| crystal | symmetry | system | functional | remark | result |
|---|---|---|---|---|---|
| gas-phase dissociative ionization e⁻ + Mo(MeCp)2 → Mo(MeCp) + MeCp⁺ + 2 e⁻ | - | - | r2SCAN-D4//ωB97X-D3(BJ) | not checked against measurements; a ground state's spin is unsure | 0 K thermochemical threshold energy 12.99 eV |
| amorphous 5:1:3 indium-gallium-zinc oxide | - | In atom (bonded to 5 O; 3.33 Å from the defect) at interstitial H (charge +1; as a hydroxyl; nearest metals In at 2.5 Å, In at 2.6 Å, In at 2.7 Å, In at 2.7 Å and In at 3.0 Å) | HSE06 on r2SCAN geometries | such values missed their lab check, which had only other elements; a learned potential made the glass; the sign means little, as η is near 1 | ¹¹⁵In quadrupole coupling C_Q (eQV_zz/h) -231 MHz |
| SiH2* on Si-terminated CoSi2(111) | - | - | optB88-vdW//rev-vdW-DF2 | the same calculation in rev-vdW-DF2 missed its lab check | formation energy (reference species: SiH4(g), H2(g)) -0.68 eV |
| a-Si3N4 slab terminated by NH2 (4.3 nm⁻²) and NH (4.3 nm⁻²) | - | (cyclopentadienyl)tris(dimethylamido)hafnium adsorbed on a full inhibitor layer of pivalic acid (bound by tBuCOOH + NH2* → C5H9O2* + NH3; 3.4 per nm²), less one molecule per cell,, 1.16 nm² supercell | transition-state theory on rev-vdW-DF2//r2SCAN+rVV10 | not checked against measurements; one patch of a glass that a learned potential made; the slab has a lower form; with estimated vibrations | Arrhenius E_des for intact molecular desorption at 250 °C 0.65 eV; log10 k_des (k_des in s⁻¹) for desorption of the intact molecule at 150 °C 11.3; log10 k_des (k_des in s⁻¹) for desorption of the intact molecule at 250 °C 12.8 |
| OH⁻ formation from gaseous ZrF(OH)2 by electron-induced ion-pair dissociation, leaving ZrF(OH)⁺ | - | - | r2SCAN-D4//ωB97X-D3(BJ) | not checked against measurements | 0 K thermochemical threshold energy 10.64 eV |
| Si(100)-(2×1) with H-Si-Si-H surface dimers (one H per dimer atom) | - | tricarbonyl(1,3-cyclohexadiene)ruthenium adsorbed, 1.18 nm² supercell | r2SCAN+rVV10 | - | μ_cell(after adsorption) − μ_cell(before adsorption), positive for the positive end outward 0.19 e Å; zero-point energy correction to the adsorption energy 0.01 eV; entropy change upon adsorption within the harmonic approximation, T = 250 °C, p = 1 bar -187 J/(mol K) |
| initially bare amorphous InGaZnO4, after adsorbing 1.7 HCl per nm² | - | removal of one surface atom as H2O(g), 1.16 nm² cell | r2SCAN+rVV10 | not checked against measurements; a rebuilt layer, which a real surface needn't reach; an upper bound; one patch of a glass that a learned potential made | removal energy at the easiest site found, with any ligands taken from the surface 2.39 eV |
| LiRh3 | Imm2 | axes a < c < b | r2SCAN meta-GGA | - | unit-cell parameter a 2.654 Å; lattice constant b 8.578 Å; cell parameter along the c axis 4.650 Å |